Calculated properties

CoNiSbI (P3m1, No. 156), (11$\bar{2}$0)-oriented surface, film thickness 5.9 Å
functional: DFT-PBEsol
work function: 4.4 eV